Simulation summary

r2SCAN predicts that FeNi9Al2 in P4/mmm has a net magnetization of 0.64 T and a spin polarisation P(EF) of -47 %.